orthorhombic Sc2IrPdGa4 (Amm2, orthorhombic) by DFT-r2SCAN => intensity reflection coefficient at 450 nm 47 %, intensity reflection coefficient at 550 nm 47 %, intensity reflection coefficient at 633 nm 54 %, intensity reflection coefficient at 650 nm 55 %
monoclinic NiPd3Te8 (C2/m, monoclinic) by r2SCAN+rVV10 => volume per atom 24.0 A^3/atom
monoclinic N2O4 (P21/c, monoclinic) by r2SCAN+rVV10 => Vzz(N) -3.12 ×10²¹ V/m², N-site field-gradient asymmetry parameter 0.26, modulus of the nitrogen nuclear quadrupole coupling e²Qq/h 1.54 MHz, highest zero-field quadrupole resonance frequency of the N nuclei 1.26 MHz
tetragonal CsRu2As2 (I4/mmm, tetragonal) by DFT-r2SCAN => As 4p electron count per atom (filled states) 3.5, occupied As 4p band centre relative to EF -3.36 eV
tetragonal Hf2MoRu (P4/mmm, tetragonal) by DFT-r2SCAN => reflectance dip wavelength 430 nm, reflectance R(λ_dip) 43 %
BaMgS2 (Cmcm) by r2SCAN+rVV10 => calculated rate of change of the minimum vertical gap with the natural logarithm of volume 3.85 eV, bulk modulus 50.5 GPa
cubic Fe7CoN2 (Fm-3m, cubic) by r2SCAN with spin–orbit coupling => μ_orb of Co (spins ∥ a) 0.095 Bohr magnetons, μ_orb of N (spins ∥ a) 0.002 Bohr magnetons
Ba2Pd2In (C2/c) by DFT-r2SCAN => shear modulus G 17.3 GPa, Young's modulus 46.1 GPa, Poisson's ratio σ 0.33, density 7.07 g/cm³, bulk modulus 46.0 GPa, universal anisotropic index 0.27
tetragonal SrGaAlS4 (P4/nbm, tetragonal) by DFT-HSE06 => calculated direct band gap 4.11 eV, calculated electronic band gap Eg with SOC included 3.74 eV
monoclinic MgZrSe3 (P21/m, monoclinic) by r2SCAN+rVV10 => C44 31.1 GPa, C55 30.2 GPa, C66 15.8 GPa, C15 2.9 GPa, C25 2.2 GPa, C35 17.5 GPa
Ti4Ru5Al (P4/mmm) by DFT-r2SCAN => intensity reflection coefficient at 450 nm 61 %, intensity reflection coefficient at 550 nm 58 %, intensity reflection coefficient at 633 nm 56 %, intensity reflection coefficient at 650 nm 56 %
BaSnRuO6 (P-31c) by DFT-r2SCAN => formation energy -1.75 eV/atom